DFT (r2SCAN) gives the N_O-Al_Zr associate in monoclinic zirconia (charge +3, at a 3-fold site of O, C1 symmetry, local vibrational mode: the 2nd highest of 2, an asymmetric O-N-O stretch) (remark: its lab check passed, but had no case like this) a ν_harm(¹⁵N) − ν_harm(¹⁴N) for isotopic substitution of the defect N of -20.3 cm-1 and a Δω_harm (¹⁶O → ¹⁸O at an O site 1.36 Å from the defect N) of -14.5 cm-1.